Simulation summary

SnCrGaO$_{6}$ (space group P4$_{2}$nm, #102), absolute temperature 600 K
functional: r2SCAN+U
upper cut-off frequency enclosing 50% of the integrated spectral thermal conductivity κ(ω) for 100 nm grains: 103 1/cm
upper cut-off frequency enclosing 90% of the integrated spectral thermal conductivity κ(ω) for 100 nm grains: 285 1/cm

RhOF (space group Pmmn, #59), absolute temperature 300 K
functional: r2SCAN+rVV10
upper cut-off frequency enclosing 50% of the integrated spectral thermal conductivity κ(ω) for 100 nm grains: 147 1/cm
upper cut-off frequency enclosing 90% of the integrated spectral thermal conductivity κ(ω) for 100 nm grains: 247 1/cm

W$_{2}$GdKO$_{8}$ (space group C2/c, #15), absolute temperature 600 K
functional: r2SCAN meta-GGA
upper cut-off frequency enclosing 50% of the integrated spectral thermal conductivity κ(ω) for 100 nm grains: 60 1/cm
upper cut-off frequency enclosing 90% of the integrated spectral thermal conductivity κ(ω) for 100 nm grains: 640 1/cm

Na3MoCl6 (space group P-31c), at 300 K
functional: r2SCAN+U+rVV10
upper cut-off frequency enclosing 50% of the integrated spectral thermal conductivity κ(ω) for 100 nm grains: 34 1/cm
upper cut-off frequency enclosing 90% of the integrated spectral thermal conductivity κ(ω) for 100 nm grains: 127 1/cm

orthorhombic GeS$_{2}$, absolute temperature 600 K
functional: r2SCAN+rVV10
upper cut-off frequency enclosing 50% of the integrated spectral thermal conductivity κ(ω) for 100 nm grains: 36 1/cm
upper cut-off frequency enclosing 90% of the integrated spectral thermal conductivity κ(ω) for 100 nm grains: 203 1/cm

huntite-type TmAl$_{3}$B$_{4}$O$_{12}$, absolute temperature 300 K
functional: r2SCAN meta-GGA
upper cut-off frequency enclosing 50% of the integrated spectral thermal conductivity κ(ω) for 100 nm grains: 143 1/cm
upper cut-off frequency enclosing 90% of the integrated spectral thermal conductivity κ(ω) for 100 nm grains: 335 1/cm

WBa$_{2}$N$_{3}$ (space group P-1, #2), absolute temperature 300 K
functional: r2SCAN meta-GGA
upper cut-off frequency enclosing 50% of the integrated spectral thermal conductivity κ(ω) for 100 nm grains: 52 1/cm
upper cut-off frequency enclosing 90% of the integrated spectral thermal conductivity κ(ω) for 100 nm grains: 138 1/cm

BiFeB$_{2}$O$_{6}$ (space group R-3, #148), absolute temperature 300 K
functional: r2SCAN+U
upper cut-off frequency enclosing 50% of the integrated spectral thermal conductivity κ(ω) for 100 nm grains: 82 1/cm
upper cut-off frequency enclosing 90% of the integrated spectral thermal conductivity κ(ω) for 100 nm grains: 265 1/cm

melilite-type MnSr$_{2}$Si$_{2}$O$_{7}$, absolute temperature 300 K
functional: r2SCAN+U
upper cut-off frequency enclosing 50% of the integrated spectral thermal conductivity κ(ω) for 100 nm grains: 56 1/cm
upper cut-off frequency enclosing 90% of the integrated spectral thermal conductivity κ(ω) for 100 nm grains: 242 1/cm

NaKO (space group P4/nmm, #129), absolute temperature 300 K
functional: r2SCAN meta-GGA
upper cut-off frequency enclosing 50% of the integrated spectral thermal conductivity κ(ω) for 100 nm grains: 125 1/cm
upper cut-off frequency enclosing 90% of the integrated spectral thermal conductivity κ(ω) for 100 nm grains: 292 1/cm

Y$_{2}$SrSi$_{3}$O$_{10}$ (space group P-1, #2), absolute temperature 300 K
functional: r2SCAN meta-GGA
upper cut-off frequency enclosing 50% of the integrated spectral thermal conductivity κ(ω) for 100 nm grains: 70 1/cm
upper cut-off frequency enclosing 90% of the integrated spectral thermal conductivity κ(ω) for 100 nm grains: 211 1/cm

half-Heusler NiTbSb, absolute temperature 300 K
functional: r2SCAN meta-GGA
upper cut-off frequency enclosing 50% of the integrated spectral thermal conductivity κ(ω) for 100 nm grains: 88 1/cm
upper cut-off frequency enclosing 90% of the integrated spectral thermal conductivity κ(ω) for 100 nm grains: 145 1/cm

AgLaBaTe$_{2}$Se (space group Cmcm, #63), absolute temperature 300 K
functional: r2SCAN+rVV10
upper cut-off frequency enclosing 50% of the integrated spectral thermal conductivity κ(ω) for 100 nm grains: 38 1/cm
upper cut-off frequency enclosing 90% of the integrated spectral thermal conductivity κ(ω) for 100 nm grains: 92 1/cm

GeIrSe (space group P21), at 600 K
functional: r2SCAN meta-GGA
upper cut-off frequency enclosing 50% of the integrated spectral thermal conductivity κ(ω) for 100 nm grains: 78 1/cm
upper cut-off frequency enclosing 90% of the integrated spectral thermal conductivity κ(ω) for 100 nm grains: 137 1/cm

Nb$_{8}$SrO$_{14}$ (space group Pbam, #55), absolute temperature 600 K
functional: r2SCAN meta-GGA
upper cut-off frequency enclosing 50% of the integrated spectral thermal conductivity κ(ω) for 100 nm grains: 89 1/cm
upper cut-off frequency enclosing 90% of the integrated spectral thermal conductivity κ(ω) for 100 nm grains: 268 1/cm

Ba$_{6}$SbP$_{3}$ (space group P2$_{1}$/m, #11), absolute temperature 600 K
functional: r2SCAN+rVV10
upper cut-off frequency enclosing 50% of the integrated spectral thermal conductivity κ(ω) for 100 nm grains: 35 1/cm
upper cut-off frequency enclosing 90% of the integrated spectral thermal conductivity κ(ω) for 100 nm grains: 79 1/cm